Calculated properties

Formula	Space group	Case	Functional	Bader charge of one O atom 4.2 Å from the defect center [e]
monoclinic HfO2	P21/c	Lu substituting for Hf paired with Sn substituting for Hf, charge state -1	r2SCAN meta-GGA	-1.37